Simulation summary

| crystal | space group | case | theory | remark | result |
|---|---|---|---|---|---|
| orthorhombic Mg5Ga2 intermetallic | Ibam, No. 72 | r²SCAN geometry, c < a < b setting | r2SCAN with spin–orbit coupling | - | Sharvin conductance per unit area through the (111) plane 0.477 ×10¹⁵ S/m² |
| hexagonal Al5W intermetallic | P6322, No. 182 | - | DFT (r2SCAN) | not checked against measurements | Sharvin conductance per unit area through the (0001) plane 0.281 ×10¹⁵ S/m²; Sharvin conductance per unit area through the (10-10) plane 0.319 ×10¹⁵ S/m²; Sharvin conductance per unit area through the (11-20) plane 0.325 ×10¹⁵ S/m²; Sharvin conductance per unit area through the (10-11) plane 0.306 ×10¹⁵ S/m²; orientation-averaged ballistic conductance per unit area 0.305 ×10¹⁵ S/m² |
| hexagonal scandium osmium germanide ScOsGe | P-62m, No. 189 | r2SCAN lattice parameters and atomic positions | LAK | - | Sharvin conductance per unit area through the (0001) plane 0.370 ×10¹⁵ S/m²; Sharvin conductance per unit area through the (10-10) plane 0.0658 ×10¹⁵ S/m²; Sharvin conductance per unit area through the (11-20) plane 0.0661 ×10¹⁵ S/m²; Sharvin conductance per unit area through the (10-11) plane 0.322 ×10¹⁵ S/m² |
| 211 MAX phase Nb2AlC | - | - | DFT (r2SCAN) | not checked against measurements | Sharvin conductance per unit area through the (0001) plane 0.258 ×10¹⁵ S/m²; Sharvin conductance per unit area through the (10-10) plane 0.663 ×10¹⁵ S/m²; Sharvin conductance per unit area through the (11-20) plane 0.673 ×10¹⁵ S/m²; Sharvin conductance per unit area through the (10-11) plane 0.656 ×10¹⁵ S/m²; orientation-averaged ballistic conductance per unit area 0.563 ×10¹⁵ S/m² |
| orthorhombic yttrium telluride YTe3 | Cmcm, No. 63 | after r2SCAN structural relaxation, unit cell with a < c < b | hybrid DFT (HSE06) | without dispersion, so weakly bound layers or chains may lie too far apart | Sharvin conductance per unit area through the (111) plane 0.408 ×10¹⁵ S/m² |
| Heusler Pd2HfAl | Fm-3m | r2SCAN structure | DFT (r2SCAN) | the lattice has imaginary phonons at 295 K in one or more functionals | Sharvin conductance per unit area through the (001) plane 0.595 ×10¹⁵ S/m²; Sharvin conductance per unit area through the (110) plane 0.674 ×10¹⁵ S/m²; Sharvin conductance per unit area through the (111) plane 0.726 ×10¹⁵ S/m² |
| D8m Mo5Si3 | - | - | DFT-PBEsol | not checked against measurements | Sharvin conductance per unit area through the (001) plane 0.454 ×10¹⁵ S/m²; Sharvin conductance per unit area through the (100) plane 0.503 ×10¹⁵ S/m²; Sharvin conductance per unit area through the (110) plane 0.473 ×10¹⁵ S/m²; Sharvin conductance per unit area through the (101) plane 0.467 ×10¹⁵ S/m²; Sharvin conductance per unit area through the (111) plane 0.474 ×10¹⁵ S/m²; orientation-averaged ballistic conductance per unit area 0.484 ×10¹⁵ S/m² |
| orthorhombic YPdZn intermetallic | Pnma, No. 62 | DFT-r2SCAN optimised structure, b_0 < a_0 < c_0 | DFT-PBEsol | - | Sharvin conductance per unit area through the (111) plane 0.563 ×10¹⁵ S/m² |
| hexagonal LuNiAl intermetallic | P-62m, No. 189 | r2SCAN lattice parameters and atomic positions | r2SCAN with spin–orbit coupling | - | Sharvin conductance per unit area through the (0001) plane 0.785 ×10¹⁵ S/m²; Sharvin conductance per unit area through the (10-10) plane 0.428 ×10¹⁵ S/m²; Sharvin conductance per unit area through the (11-20) plane 0.436 ×10¹⁵ S/m²; Sharvin conductance per unit area through the (10-11) plane 0.761 ×10¹⁵ S/m² |
| B2 RuAl | - | r2SCAN lattice parameters and atomic positions | LAK | - | Sharvin conductance per unit area through the (001) plane 1.26 ×10¹⁵ S/m²; Sharvin conductance per unit area through the (110) plane 1.36 ×10¹⁵ S/m²; Sharvin conductance per unit area through the (111) plane 1.39 ×10¹⁵ S/m² |
| TaRuP | Pnma | r2SCAN structure, axes b < a < c | DFT (r2SCAN) | - | Sharvin conductance per unit area through the (111) plane 0.200 ×10¹⁵ S/m² |
| LaPdAs | P63/mmc | r2SCAN structure | LAK | its Fermi surface is small, so slight doping could change this greatly | Sharvin conductance per unit area through the (0001) plane 0.0201 ×10¹⁵ S/m²; Sharvin conductance per unit area through the (10-10) plane 0.0498 ×10¹⁵ S/m²; Sharvin conductance per unit area through the (11-20) plane 0.0496 ×10¹⁵ S/m²; Sharvin conductance per unit area through the (10-11) plane 0.0462 ×10¹⁵ S/m² |
| Mo3Sb7 | Im-3m | r2SCAN structure | LAK | - | Sharvin conductance per unit area through the (001) plane 0.322 ×10¹⁵ S/m²; Sharvin conductance per unit area through the (110) plane 0.335 ×10¹⁵ S/m²; Sharvin conductance per unit area through the (111) plane 0.339 ×10¹⁵ S/m² |
| tetragonal palladium cadmium arsenide Pd5CdAs | P4/mmm, No. 123 | r2SCAN lattice parameters and atomic positions | DFT (r2SCAN) | - | Sharvin conductance per unit area through the (001) plane 0.538 ×10¹⁵ S/m²; Sharvin conductance per unit area through the (100) plane 0.433 ×10¹⁵ S/m²; Sharvin conductance per unit area through the (110) plane 0.477 ×10¹⁵ S/m²; Sharvin conductance per unit area through the (101) plane 0.488 ×10¹⁵ S/m²; Sharvin conductance per unit area through the (111) plane 0.492 ×10¹⁵ S/m² |
| tetragonal lanthanum palladium antimonide LaPd2Sb2 | P4/nmm, No. 129 | r2SCAN lattice parameters and atomic positions | hybrid DFT (HSE06) | - | Sharvin conductance per unit area through the (001) plane 0.275 ×10¹⁵ S/m²; Sharvin conductance per unit area through the (100) plane 0.390 ×10¹⁵ S/m²; Sharvin conductance per unit area through the (110) plane 0.375 ×10¹⁵ S/m²; Sharvin conductance per unit area through the (101) plane 0.385 ×10¹⁵ S/m²; Sharvin conductance per unit area through the (111) plane 0.371 ×10¹⁵ S/m² |
| Ti3AlC2 MAX phase | - | - | hybrid DFT (HSE06) | not checked against measurements | Sharvin conductance per unit area through the (0001) plane 0.173 ×10¹⁵ S/m²; Sharvin conductance per unit area through the (10-10) plane 0.452 ×10¹⁵ S/m²; Sharvin conductance per unit area through the (11-20) plane 0.438 ×10¹⁵ S/m²; Sharvin conductance per unit area through the (10-11) plane 0.449 ×10¹⁵ S/m²; orientation-averaged ballistic conductance per unit area 0.374 ×10¹⁵ S/m² |
| Y3Os | Pnma | r2SCAN structure, axes c < a < b | r2SCAN with spin–orbit coupling | - | Sharvin conductance per unit area through the (001) plane 0.203 ×10¹⁵ S/m²; Sharvin conductance per unit area through the (100) plane 0.179 ×10¹⁵ S/m²; Sharvin conductance per unit area through the (010) plane 0.177 ×10¹⁵ S/m²; Sharvin conductance per unit area through the (110) plane 0.179 ×10¹⁵ S/m²; Sharvin conductance per unit area through the (101) plane 0.199 ×10¹⁵ S/m²; Sharvin conductance per unit area through the (011) plane 0.193 ×10¹⁵ S/m² |
| tetragonal lanthanum palladium antimonide LaPdSb2 | P4/nmm, No. 129 | r2SCAN lattice parameters and atomic positions | r2SCAN with spin–orbit coupling | without dispersion, so weakly bound layers or chains may lie too far apart | Sharvin conductance per unit area through the (001) plane 0.182 ×10¹⁵ S/m²; Sharvin conductance per unit area through the (100) plane 0.464 ×10¹⁵ S/m²; Sharvin conductance per unit area through the (110) plane 0.447 ×10¹⁵ S/m²; Sharvin conductance per unit area through the (101) plane 0.431 ×10¹⁵ S/m²; Sharvin conductance per unit area through the (111) plane 0.430 ×10¹⁵ S/m² |
| Chevrel-phase TlMo6Se8 | - | r2SCAN lattice parameters and atomic positions | LAK | - | Sharvin conductance per unit area through the (0001) plane 0.159 ×10¹⁵ S/m²; Sharvin conductance per unit area through the (10-10) plane 0.144 ×10¹⁵ S/m²; Sharvin conductance per unit area through the (11-20) plane 0.143 ×10¹⁵ S/m²; Sharvin conductance per unit area through the (10-11) plane 0.145 ×10¹⁵ S/m² |
| orthorhombic LuCu2 intermetallic | Imma, No. 74 | r²SCAN geometry, a < b < c setting | DFT-PBEsol | - | Sharvin conductance per unit area through the (001) plane 0.523 ×10¹⁵ S/m²; Sharvin conductance per unit area through the (100) plane 0.747 ×10¹⁵ S/m²; Sharvin conductance per unit area through the (010) plane 0.511 ×10¹⁵ S/m²; Sharvin conductance per unit area through the (110) plane 0.733 ×10¹⁵ S/m²; Sharvin conductance per unit area through the (101) plane 0.701 ×10¹⁵ S/m²; Sharvin conductance per unit area through the (011) plane 0.521 ×10¹⁵ S/m² |
| V2B3 | Cmcm | - | hybrid DFT (HSE06) | not checked against measurements | Sharvin conductance per unit area through the (001) plane 0.832 ×10¹⁵ S/m²; Sharvin conductance per unit area through the (100) plane 0.745 ×10¹⁵ S/m²; Sharvin conductance per unit area through the (010) plane 0.608 ×10¹⁵ S/m²; Sharvin conductance per unit area through the (110) plane 0.741 ×10¹⁵ S/m²; Sharvin conductance per unit area through the (101) plane 0.753 ×10¹⁵ S/m²; Sharvin conductance per unit area through the (011) plane 0.827 ×10¹⁵ S/m² |
| BaGa4 | I4/mmm | r2SCAN structure | DFT-PBEsol | - | Sharvin conductance per unit area through the (001) plane 0.286 ×10¹⁵ S/m²; Sharvin conductance per unit area through the (100) plane 0.462 ×10¹⁵ S/m²; Sharvin conductance per unit area through the (110) plane 0.421 ×10¹⁵ S/m²; Sharvin conductance per unit area through the (101) plane 0.445 ×10¹⁵ S/m²; Sharvin conductance per unit area through the (111) plane 0.414 ×10¹⁵ S/m² |
| Ca3Hg2 | P4/mbm | r2SCAN structure | LAK | - | Sharvin conductance per unit area through the (001) plane 0.445 ×10¹⁵ S/m²; Sharvin conductance per unit area through the (100) plane 0.413 ×10¹⁵ S/m²; Sharvin conductance per unit area through the (110) plane 0.428 ×10¹⁵ S/m²; Sharvin conductance per unit area through the (101) plane 0.468 ×10¹⁵ S/m²; Sharvin conductance per unit area through the (111) plane 0.476 ×10¹⁵ S/m² |
| Cr3Si-type Nb3Al | - | r2SCAN lattice parameters and atomic positions | r2SCAN with spin–orbit coupling | the lattice has imaginary phonons at 295 K in one or more functionals | Sharvin conductance per unit area through the (001) plane 0.883 ×10¹⁵ S/m²; Sharvin conductance per unit area through the (110) plane 0.937 ×10¹⁵ S/m²; Sharvin conductance per unit area through the (111) plane 0.950 ×10¹⁵ S/m² |